crystal	case	functional	remark	result
amorphous Si3N4 surface with 4.3 NH2 nm⁻² and 4.3 NH nm⁻²	reaction Mo(CO)6 → MoC6O6(NH2)* (in which the surface's Si-N bond parts, with what it took from the surface in brackets) at a full inhibitor layer of butanoic acid (bound by nPrCOOH + NH2* → C4H7O2* + NH3; 4.3 per nm²), 1.16 nm² periodic slab, gas held at 10 Pa	transition-state theory on rev-vdW-DF2//r²SCAN+rVV10	not checked against measurements; an unconfirmed saddle; its edge-sharing tetrahedra may be unusually reactive; one patch of a glass that a learned potential made; the product can fall back, so it assumes a further step that takes 1 s; the slab has a lower form; with estimated vibrations	lg(r_net / s⁻¹) per site, competing pathways excluded, T = 150 °C -25.1; lg(r_net / s⁻¹) per site, competing pathways excluded, T = 250 °C -22.1; lg(r_net / s⁻¹) per site, competing pathways excluded, T = 350 °C -20.7
(0001) face of ruthenium with atomic oxygen adsorbed in one of every four hcp hollows (2×2 periodicity)	reaction Ru(EtCp)2 → C14H17Ru* + H* (by C-H scission, with the H going to the surface's O; Ru(EtCp)2 = bis(ethylcyclopentadienyl)ruthenium), 1.01 nm² periodic slab, gas held at 10 Pa	transition-state theory on r²SCAN+rVV10	this method missed its lab check on sticking probabilities; a higher saddle may lie on the way; crowded by its periodic images; the product can fall back, so it assumes a further step that takes 1 s; the saddle covers only part of the step; with estimated vibrations	lg(r_net / s⁻¹) per site, competing pathways excluded, T = 150 °C 1.5; lg(r_net / s⁻¹) per site, competing pathways excluded, T = 250 °C 1.0; lg(r_net / s⁻¹) per site, competing pathways excluded, T = 350 °C -1.1; lg(r_net / s⁻¹) per site, competing pathways excluded, T = 450 °C -2.9
amorphous SiO2 with 4.1 OH/nm²	reaction [CHO2]* + Ru(tmm)(CO)3 → [CHO2]Ru(tmm)(CO)2* + CO (Ru(tmm)(CO)3 = tricarbonyl(trimethylenemethane)ruthenium) at a full inhibitor layer of HCOOH (bound by HCOOH + OH* → CHO2* + H2O; 4.1 per nm²), 1.45 nm² periodic slab, gas held at 10 Pa	transition-state theory on rev-vdW-DF2//r²SCAN+rVV10	not checked against measurements; an unconfirmed saddle; one patch of a glass that a learned potential made; the separated products may be too high; the slab has a lower form; with estimated vibrations	lg(r_net / s⁻¹) per site, competing pathways excluded, T = 150 °C -19.6; lg(r_net / s⁻¹) per site, competing pathways excluded, T = 250 °C -16.2; lg(r_net / s⁻¹) per site, competing pathways excluded, T = 350 °C -13.9
amorphous HfO2 with 6.7 OH/nm²	reaction O-H* + Hf(MeCp)2Me2 → O-Hf(MeCp)Me2* + MeCpH (Hf(MeCp)2Me2 = dimethylbis(methylcyclopentadienyl)hafnium) at a full inhibitor layer of acetic acid (bound by AcOH + OH* → C2H3O2* + H2O; 6.7 per nm²), less one molecule per cell,, 1.19 nm² periodic slab, gas held at 10 Pa	transition-state theory on ωB97M-V//r²SCAN+rVV10	not checked against measurements; a higher saddle may lie on the way; a surface atom is drawn up, over an unknown barrier; from a constrained structure, not a true saddle; one patch of a glass that a learned potential made; the true top may be higher; with estimated vibrations	lg(r_net / s⁻¹) per site, competing pathways excluded, T = 150 °C -21.0; lg(r_net / s⁻¹) per site, competing pathways excluded, T = 250 °C -17.5; lg(r_net / s⁻¹) per site, competing pathways excluded, T = 350 °C -15.1
bare Cu(111) slab	reaction [C6H13S]* + HfCp(NMe2)3 → NMe2* + [C6H13S]Hf(C5H5)(NMe2)2 (HfCp(NMe2)3 = (cyclopentadienyl)tris(dimethylamido)hafnium) at a full inhibitor layer of hexanethiol (bound by HexSH → C6H13S* + ½ H2; 6.1 per nm²), 1.48 nm² periodic slab, gas held at 10 Pa	transition-state theory on r²SCAN+rVV10	not checked against measurements; a structure isn't fully relaxed; a surface atom is drawn up, over an unknown barrier; from a constrained structure, not a true saddle; the final products' energy is unknown; with estimated vibrations	lg(r_net / s⁻¹) per site, competing pathways excluded, T = 150 °C -43.5; lg(r_net / s⁻¹) per site, competing pathways excluded, T = 250 °C -35.7; lg(r_net / s⁻¹) per site, competing pathways excluded, T = 350 °C -30.3
bare W(110) slab	reaction Mo(CO)6 → Mo(CO)5* + CO* at a full inhibitor layer of pyrrole (bound by pyrrole → C4H4N* + ½ H2; 4.7 per nm²), less one molecule per cell,, 1.48 nm² periodic slab, gas held at 10 Pa	transition-state theory on optB88-vdW//r²SCAN+rVV10	not checked against measurements; from a constrained structure, not a true saddle; the product can fall back, so it assumes a further step that takes 1 s; with estimated vibrations	lg(r_net / s⁻¹) per site, competing pathways excluded, T = 150 °C -0.2; lg(r_net / s⁻¹) per site, competing pathways excluded, T = 250 °C -1.2; lg(r_net / s⁻¹) per site, competing pathways excluded, T = 350 °C -3.4
amorphous Al2O3 with 7.2 OH per nm²	reaction O-H* + MoCp2H2 → O-MoH2(C5H5)* + CpH (MoCp2H2 = bis(cyclopentadienyl)dihydridomolybdenum) at a full inhibitor layer of acetic acid (bound by AcOH + OH* → C2H3O2* + H2O; 5.4 per nm²), less one molecule per cell,, 1.11 nm² cell, gas at 10 Pa	transition-state theory on rev-vdW-DF2//r²SCAN+rVV10	not checked against measurements; a higher saddle may lie on the way; an unconfirmed saddle; one patch of a glass that a learned potential made; the reference layer relaxed to a lower form; the separated products may be too high; the slab has a lower form; with estimated vibrations	lg(r_net / s⁻¹) per site, competing pathways excluded, T = 150 °C -39.7; lg(r_net / s⁻¹) per site, competing pathways excluded, T = 250 °C -32.3; lg(r_net / s⁻¹) per site, competing pathways excluded, T = 350 °C -27.2
amorphous TiO2 with 4.1 OH/nm²	reaction O-[C6H11]* + MoCl5 → O-MoCl4* + [C6H11]Cl at a full inhibitor layer of 3-hexyne (bound by hexyne + H* → C6H11*; 2.7 per nm²), less one molecule per cell,, 1.46 nm² periodic slab, gas held at 10 Pa	transition-state theory on r²SCAN+rVV10	not checked against measurements; an unconfirmed saddle; one patch of a glass that a learned potential made; the separated products may be too high; with estimated vibrations	lg(r_net / s⁻¹) per site, competing pathways excluded, T = 250 °C -3.5; lg(r_net / s⁻¹) per site, competing pathways excluded, T = 400 °C -2.3; lg(r_net / s⁻¹) per site, competing pathways excluded, T = 550 °C -2.1
bare Co(0001) slab	reaction HfCp(OMe)3 → C8H13HfO3* + H* (by C-H scission; HfCp(OMe)3 = (cyclopentadienyl)trimethoxohafnium), 0.84 nm² periodic slab, gas held at 10 Pa	transition-state theory on rev-vdW-DF2//r²SCAN+rVV10	this method missed its lab check on sticking probabilities; assumes that the H is carried off; crowded by its periodic images	lg(r_net / s⁻¹) per site, competing pathways excluded, T = 150 °C 4.1; lg(r_net / s⁻¹) per site, competing pathways excluded, T = 250 °C 4.1; lg(r_net / s⁻¹) per site, competing pathways excluded, T = 350 °C 3.7; lg(r_net / s⁻¹) per site, competing pathways excluded, T = 450 °C 2.8
hydroxylated monoclinic ZrO2 (-111) surface with a bridging OH density of 4.5 nm⁻²	reaction C4H9O2* + H2O → C4H10O2 + OH* at a full inhibitor layer of butanal (bound by butanal + H* → C4H9O*; 3.0 per nm²), 1.33 nm² periodic slab, gas held at 10 Pa	transition-state theory on HSE06-D3(BJ)//r²SCAN+rVV10	r2SCAN+rVV10 missed its lab check on layers' densities and losses; a higher saddle may lie on the way	lg(r_net / s⁻¹) per site, competing pathways excluded, T = 150 °C -10.9; lg(r_net / s⁻¹) per site, competing pathways excluded, T = 250 °C -6.5; lg(r_net / s⁻¹) per site, competing pathways excluded, T = 350 °C -4.4; lg(r_net / s⁻¹) per site, competing pathways excluded, T = 450 °C -2.8
bare Mo(110) slab	reaction thiophene → C4H4S* (with its ring open), 1.12 nm² periodic slab, gas held at 10 Pa	transition-state theory on r²SCAN+rVV10	this method missed its lab check on sticking probabilities; the saddle may be that of another motion	lg(r_net / s⁻¹) per site, competing pathways excluded, T = 150 °C 4.4; lg(r_net / s⁻¹) per site, competing pathways excluded, T = 250 °C 4.4; lg(r_net / s⁻¹) per site, competing pathways excluded, T = 350 °C 4.4; lg(r_net / s⁻¹) per site, competing pathways excluded, T = 450 °C 4.3